First-principles data

When a sheet of Sb2Te3 [R-3m] (2 layers) is calculated with PBE+D3(BJ), the mean distance to the nearest neighbour is 3.021 Å, the height between the outermost atoms is 17.39 Å and the mean spacing of the layers is 10.02 Å.
We ran PBEsol on the (110) surface of Li2RhGa [F-43m] (8.4 Å film) and found that its mean distance to the nearest neighbour is 2.493 Å, its distance between the film's outermost nuclei is 7.410 Å and its shortest distance between two atoms is 2.425 Å.
When the (11-20) surface plane of BaAlSi [P-6m2] (8.6 Å thick) is calculated with r2SCAN, the mean distance to the nearest neighbour is 2.798 Å, the distance between the film's outermost nuclei is 7.178 Å and the shortest distance between two atoms is 2.422 Å.
When the (10-10) surface plane of wurtzite AlAs [P63mc] (13.9 Å thick) is calculated with PBEsol, the mean distance to the nearest neighbour is 2.432 Å, the distance between the film's outermost nuclei is 12.09 Å and the shortest distance between two atoms is 2.361 Å.
We ran PBE on the (110) surface plane of thortveitite-type In2Ge2O7 [C2/m] (15.9 Å thick) and found that its mean distance to the nearest neighbour is 1.843 Å, its distance between the film's outermost nuclei is 15.27 Å and its shortest distance between two atoms is 1.738 Å.
When a (101) surface slab of Ni2TlS2 (~7 Å thick, outermost S replaced by Se) is calculated with PBEsol, the mean distance to the nearest neighbour is 2.341 Å, the height between the outermost atoms is 6.194 Å and the distance from a replaced site to the nearest atom of the rest of the film is 2.249 Å.
We ran PBE on the (010) surface of Ta2NbCN2 [Amm2] (18.5 Å film) and found that its mean distance to the nearest neighbour is 2.081 Å, its distance between the film's outermost nuclei is 17.52 Å and its shortest distance between two atoms is 1.979 Å.
When the (11-20) surface plane of In2PSb [R3m] (6.7 Å thick) is calculated with PBE, the mean distance to the nearest neighbour is 2.638 Å, the distance between the film's outermost nuclei is 5.269 Å and the shortest distance between two atoms is 2.540 Å.